First-principles data

Task: estimate the HSEsol result for an ultrathin sheet of Sb6S3Se2Te4 (Cm) (1 layer) (remark: doubtful).
Answer: conduction band minimum below the vacuum level 4.4 eV

Q: What does HISS give for the (010) surface of Na5Cl4Br (C2/m) (6.0 Å film)?
A: The conduction band minimum below the vacuum level is 1.7 eV.

Task: estimate the DFT-LDA result for an ultrathin sheet of tolbachite (CuCl2) (C2/m) (1 layer).
Answer: conduction band minimum below the vacuum level 6.5 eV

Q: What does N12 give for the (110) surface of Cs2SiH6 (Fm-3m) (8.9 Å film)?
A: The conduction band minimum below the vacuum level is 1.7 eV.

Q: What does EV93 give for an ultrathin sheet of PdSe6I2 (P-1) (3 layers)?
A: The conduction band minimum below the vacuum level is 4.2 eV.

Q: What does DFT (PBEsol) give for the (100) surface of Al5P2As3 (C2) (8.8 Å film)?
A: The conduction band minimum below the vacuum level is 4.5 eV.

Q: What does r2SCAN meta-GGA give for the (110) surface of Fr5Br2I3 (C2/m) (10.1 Å film)?
A: The conduction band minimum below the vacuum level is 1.4 eV.

Task: estimate the HSE06 hybrid DFT result for a sheet of Zr2S3Se.
Answer: conduction band minimum below the vacuum level 5.1 eV